{"formula": "silver (Ag)", "sg": "Fm-3m", "case": "In_Ag, site fraction 1/27", "xc": "DFT (PBEsol)", "remark": "doubtful", "density of states within about 0.4 eV of the Fermi energy [states/eV per atom]": 0.311}
{"formula": "Ba4AuGa", "sg": "P4/mmm", "case": "La_Ba (next to 5 Ba and 4 Ga), site fraction 1/16", "xc": "r²SCAN+SOC", "density of states within about 0.4 eV of the Fermi energy [states/eV per atom]": 0.911}